Simulation summary

* Sc4Zr2ZnGaC2 (space group I4/mmm): r2SCAN meta-GGA ΔE_f -0.69 eV atom⁻¹
* Mg2Zn3O5 (space group Imm2): r2SCAN meta-GGA average volume per atom 11.8 A^3/atom